[r2SCAN+rVV10] single W atom adsorbed on W(110): distance to the nearest W atom (at the easiest hop's saddle) = 2.39 Å, height above the clean surface's outermost atom (at the easiest hop's saddle) = 1.88 Å, Bader charge (at the easiest hop's saddle) = -0.16 e, magnitude of its Hirshfeld spin moment (at the easiest hop's saddle) = 0.00 μB